| formula | system | theory | remark | result |
|---|---|---|---|---|
| the reaction SiBr* → Br* + Si* on Mo(110) | - | RPBE//rev-vdW-DF2 | not checked against measurements | energy change of the surface reaction, each species adsorbed on its own -0.66 eV |
| Si(001)-(2×1) with no spectator adsorbates around the reaction site | reaction SiH2* → Si* + H2(g) (elimination from an adsorbed fragment; the group's H leaves with one of its own H atoms) bridging the two atoms of one dimer (Si and Si), periodic surface cell, 2.36 nm² | rev-vdW-DF2//r²SCAN+rVV10 | not checked against measurements | overall reaction energy, products separated 1.40 eV; energy of reaction to the adsorbed products (desorption not included) 1.35 eV; E_des of the gaseous product 0.06 eV |